Simulation summary

Q: What does HSE06 on r2SCAN+rVV10 geometries give for wurtzite AlN doped with Hf (6.25% of cation sites), charge-compensated by cation vacancies (2.08% of cation sites) ((0001) film at +1% biaxial strain, one quasi-random Al44Hf3N48 cell) (remark: this method missed its lab check)?
A: The calculated electronic band gap (counting any defect levels) is 3.86 eV.